Computed values

Task: estimate the r2SCAN+rVV10 result for the reaction Zn-O + HF → Zn-F + H-O of one molecule with one Zn-O bond in ZnSnO<sub>3</sub> glass (FS, typical 1.93 Å Zn–O bond with attacked Zn (4 O) and leaving O (3 Zn, 1 Sn, angles to the bond 110°, 119°, 126°)) (remark: a learned potential made the glass; other bonds change too; the molecule falls apart with no barrier; the attacked bond doesn't fully break).
Answer: net atomic charge on the attacked Zn (Bader) 1.38 e, net Bader charge on the departing O -1.28 e, Bader charge of the molecule-derived F -0.78 e and Bader charge of the transferred hydrogen 0.61 e

Q: What does r2SCAN+rVV10 give for the reaction Zn-O + H2 → Zn-H + H-O of one molecule with one Zn-O bond in Zn<sub>2</sub>SiO<sub>4</sub> glass (at one 3.4 Å bond picked for a low transition state, with the attacked Zn bonded to 3 O, and the leaving O to 1 Si and 1 Zn at angles of 107° and 120° to the bond, at the transition state) (remark: a learned potential made the glass; other bonds change too; reducing the cations instead may be far more favourable; the attacked bond doesn't fully break)?
A: The net atomic charge on the attacked Zn (Bader) is 1.26 e, the net Bader charge on the departing O is -1.46 e, the Bader charge on the attacking H atom of the molecule is -0.32 e and the Bader charge of the transferred hydrogen is 0.34 e.